Simulation summary

Crystal, Case, Functional, Remark, Result
Mo(cyclo[CCHCHCHCHCH])/Mo(110), -, r²SCAN+rVV10//rev-vdW-DF2, the same calculation in rev-vdW-DF2 missed its lab check, "reaction energy of formation from solid molybdenum, gaseous CH4 and gaseous H2 5.99 eV"
"F_i defect in amorphous In-Ga oxide, cation ratio In:Ga = 1:5", "site of a twofold-coordinated fluoride anion at charge -1, F–Ga and F–In distances of 1.95 and 2.28 Å respectively, Fermi energy at the conduction band edge, with respect to ½F2", HSE06 (relaxed in HSE06), a learned potential made the glass; not checked against measurements; one site in one model, "defect formation energy, q = -1 -3.62 eV"
TiI adsorbed on Al-terminated γ-TiAl(110), -, optB88-vdW//rev-vdW-DF2, the same calculation in rev-vdW-DF2 missed its lab check, "reaction energy of formation from solid titanium, gaseous HI and gaseous H2 -1.80 eV"
fluorine substituting for oxygen in amorphous indium gallium zinc oxide (In:Ga:Zn = 2:3:1), "parent site O, CN = 3: Ga 1.87 Å, In 2.12 Å, In 2.14 Å, Fermi level: CBM, references: ½F2, ½O2", HSE06 (relaxed in HSE06), a learned potential made the glass; not checked against measurements; one site in one model; includes a lasting rearrangement of the glass, "defect formation energy, q = -1 -0.64 eV"
atomic N adsorbed on N-terminated ε-TaN(10-11), -, r²SCAN+rVV10//rev-vdW-DF2, the same calculation in rev-vdW-DF2 missed its lab check, "formation energy (reference species: NH3(g), H2(g)) -0.69 eV"
"adsorbed CH2CHCH on NiAl(110) (mixed Al/Ni termination, Al(CH3) precoverage 6.4 nm⁻²)", periodic surface cell of 0.94 square nanometres, r²SCAN+rVV10//rev-vdW-DF2, "the same calculation in rev-vdW-DF2 missed its lab check on clean surfaces; the layer rearranges into a higher form than its reference, and a lower one may exist; an adsorbed state may be short-lived", "formation energy (reference species: CH4(g), H2(g)) 4.79 eV; weakening of adsorption relative to the clean surface (positive if weaker) 1.21 eV"
CH3N(C)CH2CHCH2* on Ni(111), -, RPBE//rev-vdW-DF2, the same calculation in rev-vdW-DF2 missed its lab check, "ΔE_form with CH4, NH3 and H2 gases as the energy reference 6.66 eV"
CH2C(C)OH* on Rh(211), -, RPBE//rev-vdW-DF2, the same calculation in rev-vdW-DF2 missed its lab check, "ΔE_form with CH4, H2O and H2 gases as the energy reference 4.06 eV"